Crystal  Symmetry  Case  Functional  Lowest zone-center optical phonon frequency (negative if imaginary) [1/cm]
Cu2Sb-type manganese aluminum germanide  No. 129  at 10 GPa  PET-OMat-S (machine-learned potential)  133.1
orthorhombic K2TeS2  No. 36  -  HSE06  53.08